*CH<sub>3</sub>CH<sub>2</sub>CH<sub>3</sub> → *CH<sub>3</sub>CH<sub>2</sub>CH<sub>2</sub> + *H over Rh(211) by harmonic transition-state theory on r²SCAN+rVV10//rev-vdW-DF2 (remark: the same calculation in rev-vdW-DF2 missed its lab check on barriers; the slab's lower magnetic state isn't used) → lg(k<sub>fwd</sub>/s⁻¹) at 200 °C 8.3, lg(k<sub>fwd</sub>/s⁻¹) at 300 °C 9.1, lg(k<sub>fwd</sub>/s⁻¹) at 400 °C 9.7, log10 of the reverse rate constant in s⁻¹ at 300 °C, per site at unit coverages 5.7, log10 of the probability of reaction per surface impingement from the gas at 300 °C -0.3
rhombohedral BaTiO3 (R3m), B on O's site, in the growth that favours it most, with chemical potentials relative to the elements of -0.75 eV for B and -4.62 eV for O by r²SCAN with HSE06 band edges (remark: not checked against measurements) → formation energy (charge +4, Fermi level at VBM) -9.47 eV, formation energy (charge +3, Fermi level at VBM) -6.01 eV, formation energy (charge +2, Fermi level at VBM) -2.08 eV, formation energy (charge -1, Fermi level at VBM) 8.00 eV, formation energy (charge -3, Fermi level at VBM) 15.06 eV
rutile magnesium difluoride (P4<sub>2</sub>/mnm), gallium substituting for magnesium (Ga<sub>Mg</sub>) by r²SCAN with HSE06 band edges (remark: such peaks were too low in GaN; this method missed its lab check on levels) → emission peak energy for radiative hole capture in charge state -1 4.63 eV
the reaction CH2N* → HCN* + H* on Ni(111) by optB88-vdW//rev-vdW-DF2 (remark: not checked against measurements) → Δ<sub>r</sub>E for separately adsorbed species -0.01 eV
isolated slab with 8 metal-atom layers built from bulk ferroelectric Pca21 ZrO<sub>2</sub> in the (101) orientation, polar axis c, with 1 × (O²⁻ added on the positive face and O²⁻ taken off on the negative face) per 37 Å² cell by r²SCAN+rVV10 (remark: the same calculation in HSE06 missed its lab check; the k-mesh can miss a band edge) → bulk-referenced ionization potential of the positively polarized surface 6.75 eV, ionisation energy from the bulk band edge (polarisation's negative face) 5.54 eV
aluminium antimonide (AlSb) (F-43m), indium substituting for aluminum (In<sub>Al</sub>), best-case growth conditions for incorporation, μ_In = -0.41 eV and μ_Al = -0.48 eV with the elemental standard states as zero by r²SCAN+rVV10 with HSE06 band edges (remark: not checked against measurements) → formation energy (charge 0, Fermi level at VBM) 0.06 eV, formation energy with the Fermi level at midgap 0.06 eV
amorphous InGaZnO_x (In/Ga/Zn molar ratio 10/1/1), O atom (bonded to 3 In; 2.83 Å from the defect) at an O vacancy (charge +2; the missing O was bonded to 3 In; nearest metals In at 2.3 Å, In at 2.3 Å, In at 2.5 Å, In at 3.1 Å and In at 3.2 Å) by r2SCAN (remark: such values missed their lab check; a learned potential made the glass) → C_Q(¹⁷O) 4.98 MHz, quadrupole asymmetry parameter η 0.80
amorphous Si3N4 with 4.3 NH2 and 4.3 NH per nm², reaction WF6 → WF5* + F* at a full inhibitor layer of acetic acid (bound by AcOH + NH2* → C2H3O2* + NH3; 4.3 per nm²), less one molecule per cell,, 1.16 nm² cell by r²SCAN+rVV10 (remark: not checked against measurements; its edge-sharing tetrahedra may be unusually reactive; one patch of a glass that a learned potential made; the slab has a lower form) → E<sub>TS</sub> relative to the separated reactants -0.23 eV, ΔE‡ (from the adsorbed state) 0.61 eV, shift of the transition-state energy by the inhibitor, inhibited less uninhibited surface, each at its best site 0.31 eV, energy change of reaction from isolated reactants to adsorbed products -1.15 eV